Sc3InN4 [Cmmm], (001) biaxial strain, ε = +1.2% by GGA-PBEsol → unit-cell parameter a 6.423 Å, b-axis lattice constant 9.175 Å, lattice parameter c 3.181 Å, crystal density 5.417 g/cc, average distance from each atom to its closest neighbor 2.243 Å, min. N–1NN distance 2.222 Å